First-principles data

| Compound | Case | Theory | Remark | Result |
|---|---|---|---|---|
| reactant complex of the gas-phase oxidative addition Ru(CH3)Cp(CO) + HCl → RuH(CH3)CpCl(CO) | singlet | PBE0-D3(BJ)//ωB97X-D3(BJ) | not checked against measurements | enthalpy at 298 K relative to the separated reactants -49.7 kJ/mol |
| substrate-free ZrO2 film 6 cation layers thick, cut parallel to the (110) plane of the tetragonal P42/nmc crystal | indexed on a 3.6 × 3.6 × 5.2 Å cell, with 4 H2O taken up on each face per 26 Å² cell | r2SCAN+rVV10 | this method missed its lab check | surface energy (mean of both faces, relative to the crystal and free H2O at 0 K) -1.15 J/m²; energy change from the bare film (per H2O taken up, negative if favorable) -1.355 eV |
| amorphous In-Ga-Zn oxide (In:Ga:Zn = 1:3:6) | Zn atom (bonded to 4 O; 3.84 Å from the defect) (the lower in coupling of 2 such) at an O vacancy holding one H (charge -1; as H on metal; the missing O was bonded to 2 Ga and 1 Zn; nearest metals Ga at 1.8 Å, Zn at 2.0 Å, Ga at 2.4 Å, Zn at 2.5 Å and Zn at 3.1 Å) | r2SCAN | such values missed their lab check; a learned potential made the glass; it may ionize in a larger cell; metals trap two of the electrons, and in HSE06 such forms are almost never as stable as charge +1 | quadrupole coupling C_Q of ⁶⁷Zn -17.4 MHz; field-gradient asymmetry η 0.38 |
| the gas-phase dissociative electron attachment e⁻ + Zn(CH2tBu)Cl → Zn(CH2tBu)⁻ + Cl | - | ωB97M-V//ωB97X-D3(BJ) | not checked against measurements | thermochemical threshold energy at 0 K 3.85 eV |
| amorphous Si3N4 with 4.3 NH2 and 4.3 NH per nm² | reaction [C2F3O2]* + MoCl5 → Cl* + [C2F3O2]MoCl4 at a full inhibitor layer of CF3COOH (bound by CF3COOH + NH2* → C2O2F3* + NH3; 3.4 per nm²), less one molecule per cell,, 1.16 nm² cell | r2SCAN+rVV10 | not checked against measurements; its edge-sharing tetrahedra may be unusually reactive; one patch of a glass that a learned potential made; the slab has a lower form | transition-state energy (relative to the separated reactants) 1.42 eV; activation barrier (from the adsorbed state) 2.53 eV; reaction energy (from the separated reactants to the adsorbed products) -0.29 eV; reaction energy (from the separated reactants to the separated products) 0.25 eV |
| monoclinic gallia | iron substitutional on gallium (FeGa), on the 4i site with 6 O neighbours at a mean 2.00 Å | r2SCAN with HSE06 band edges | less sure for a partly filled d or f shell; the carriers may be the host's own; a charge may not be stable; the host's gap may be too narrow; this method missed its lab check | transition level above valence band (+2/+1) 0.82 eV; transition level below conduction band (+2/+1) 3.38 eV |
| surface reaction W(C2H5)Cl4_ads → W(C2H4)Cl4_ads + H_ads on single-crystal W(110) | - | harmonic transition-state theory on optB88-vdW//rev-vdW-DF2 | the same calculation in rev-vdW-DF2 missed its lab check on barriers | log10 of the forward rate constant in s⁻¹ (200 °C) 3.5; log10 of the forward rate constant in s⁻¹ (300 °C) 5.0; log10 of the forward rate constant in s⁻¹ (400 °C) 6.1; log10 of the backward rate constant in s⁻¹ (300 °C, per site at unit coverages) -2.0 |
| one Al-for-Si substitution 2.7 Å deep in IrSi(011) with Si termination | axes b < a < c | rev-vdW-DF2 | this method missed its lab check on pure metals | substitution energy (Al taken from solid Al, Si returned to solid Si) 0.01 eV; segregation energy (from the like site 4.5 Å deep, negative if this site is favored) -0.21 eV |
| the gas-phase oxidative addition Rh(MeCp) + SiH2Cl2 → Rh(SiH2Cl)(MeCp)Cl | - | ωB97X-D3(BJ) | - | Si-Cl distance (broken bond, in the product) 2.92 Å; Si-Cl Mayer bond order (broken bond, in the product) 0.11; Rh-Si distance (new bond in the product) 2.31 Å; Rh-Si Mayer bond order (new bond in the product) 0.90; Rh-Cl distance (new bond in the product) 2.27 Å; Rh-Cl Mayer bond order (new bond in the product) 0.84 |
| amorphous InGaZnO4 (cooled at 3 K/ps) | In atom (bonded to 6 O at 2.09 to 2.31 Å), defect-free, quenched sample 4 | LAK on r2SCAN geometries | such values missed their lab check, which had only other elements; a learned potential made the glass | quadrupole coupling C_Q of ¹¹⁵In 125 MHz |
| H interstitial at SiO2/4H-SiC interfaces on the two polar faces | 1.6 Å into the amorphous SiO2 from interface 1, the Si face, (0001), of 4H-SiC against SiO2, bonded to 1 O at charge +1, bonded to 1 Si at charge -1, Fermi level at the VBM of 4H-SiC, against H2 molecules | HISS | one site in one model; its depth differs with its charge; not checked against measurements | formation energy (charge -1) 4.54 eV |
| the aqueous equilibrium [Ga(H2O)6]³⁺ + C4H4O4²⁻ ⇌ [Ga(C4H4O4)(H2O)5]⁺ + H2O | ligand, in any protonation state: succinate | PBE0-D3(BJ)/SMD//B3LYP-D4 with no outer waters | the same calculation in ωB97M-V/SMD missed its lab check; the method's mean absolute error on like measurements is 8.8 log units | log10 of the binding constant at 25 °C 23.3 |
| Si(100)-(2×1), with one H on each dimer atom | etch step (*Si)2(*SiH)SiF + HF(g) + H2O(g) → (*Si)2SiF2 + *SiH2 + H2O(g) (HF breaking the Si-Si dimer bond, with H2O as the proton's relay; biaxially strained by +2%), 1.23 nm² cell | r2SCAN+rVV10 | its k-points omit Γ, so the gap may be too wide | calculated gap of the thin slab with its surface states (before the step) 1.61 eV; calculated gap of the thin slab with its surface states (after the step, with any gaseous product gone) 1.67 eV |
| Sc-substituted wurtzite GaN (16.7% cation-site substitution) | stress-free, one quasi-random Ga40Sc8N48 cell, lowest unconstrained path found for polarization reversal in 48 formula units | HSE06 on r2SCAN+rVV10 geometries | not checked against measurements | switching barrier 94.6 meV per formula unit |
| Gd-substituted wurtzite Al0.83Sc0.17N (2.08% cation-site substitution) | stress-free, one quasi-random Al39Sc8GdN48 cell | r2SCAN+rVV10 | - | longitudinal sound speed along c at open circuit 9.55 km/s |
| BOC(CF3)(CHC(CF3)(O))* dissociation to B* + hfac* on the (211) facet of iridium | hfac: hexafluoroacetylacetonate | optB88-vdW//rev-vdW-DF2 | the same calculation in rev-vdW-DF2 missed its lab check | activation barrier from the adsorbed reactant 1.16 eV |
| B2 nickel monoaluminide | molybdenum substitutional on aluminum (MoAl) | r2SCAN | not checked against measurements | isotropic principal value of the elastic dipole (positive if it expands the crystal) 5.2 eV |
| vapor-phase elimination of atomic O from NbO(NH2) to give Nb(NH2) | - | B2GP-PLYP-D3(BJ)//ωB97X-D3(BJ) | not checked against measurements | bond dissociation energy at 0 K 7.53 eV |
| Mo-doped (10-11)[1-210] symmetric tilt GB in hcp Ru | one solute atom per 0.66 nm² | RPBE | the same calculation in r2SCAN missed its lab check | segregation energy from a substitutional site in bulk Ru (negative if bound) (most stable site) -0.21 eV |
| gaseous Te(SiH3) | name: (silyl)tellurium | binary-encounter-Bethe (BEB) theory on Hartree-Fock orbitals with an ωB97M-V threshold | not checked against measurements | electron-impact ionization rate coefficient (Maxwellian electrons, kT = 2 eV) 6.3e-16 m³/s; electron-impact ionization rate coefficient (Maxwellian electrons, kT = 3 eV) 4.1e-15 m³/s; electron-impact ionization rate coefficient (Maxwellian electrons, kT = 5 eV) 2.1e-14 m³/s; electron-impact ionization rate coefficient (Maxwellian electrons, kT = 10 eV) 9e-14 m³/s |
| wurtzite AlN with Mg on 25% of the cation sites and Ta on 12.5% of the cation sites | stress-free, one quasi-random Al30Mg12Ta6N48 cell, lowest unconstrained path found for polarization reversal in 48 formula units | HSE06 on r2SCAN+rVV10 geometries | not checked against measurements | switching barrier 60.4 meV per formula unit |
| (Y, Ta)-codoped t-ZrO2 (P42/nmc) with dopants on 6.25% and 6.25% of cation sites, respectively | clamped to the polar phase's (001) plane at -2% biaxial strain, in its own lowest orientation, one quasi-random Zr28Y2Ta2O64 cell | r2SCAN+rVV10 | this method missed its lab check | energy relative to the polar Pca21 film 5.0 meV per formula unit |
| bare RuAl(110) | surface Ru atom (bonded to 6 Al and 4 Ru, and to O of the adsorbate; 0.1 Å above the adsorbate-free surface's top heavy atom) beside intact adsorbed MeOH, coverage 1.00 per nm² | r2SCAN+rVV10 | - | shortest bond length Ru-Al 2.58 Å; longest bond length Ru-Al 2.64 Å; shortest bond length Ru-Ru 3.00 Å; longest bond length Ru-Ru 3.04 Å; bond length Ru-O (to the adsorbate) 2.26 Å |
| ferroelectric lithium metatantalate | carbon substitutional on lithium (CLi) | DD-RSH-CAM | this charge state isn't settled | distance from the C atom to its nearest neighbour, O (charge +3) 1.29 Å; displacement of the C atom from the lattice site (charge +3) 0.60 Å; distance from the C atom to its nearest neighbour, O (charge +1) 1.15 Å; displacement of the C atom from the lattice site (charge +1) 0.60 Å |